Computed values

MgZnO2 (space group Pmc21), Mo on Zn's site, an ordered alloy by HSE06 (remark: this charge state isn't settled) => shortest Mo–O bond length, q = +4 1.79 angstrom, Mo displacement from the ideal lattice site, charge state +4 0.23 angstrom, shortest Mo–O bond length, q = +3 1.80 angstrom, Mo displacement from the ideal lattice site, charge state +3 0.27 angstrom, shortest Mo–O bond length, q = +2 1.90 angstrom, Mo displacement from the ideal lattice site, charge state +2 0.31 angstrom
lead zirconium oxide (space group Pbam), Mo substitutional on Zr (Mo$_\text{Zr}$) by r2SCAN => shortest Mo–O bond length, q = +2 1.83 angstrom, Mo displacement from the ideal lattice site, charge state +2 0.07 angstrom, shortest Mo–O bond length, q = +1 1.83 angstrom, Mo displacement from the ideal lattice site, charge state +1 0.03 angstrom, shortest Mo–O bond length, q = 0 1.97 angstrom, Mo displacement from the ideal lattice site, charge state 0 0.05 angstrom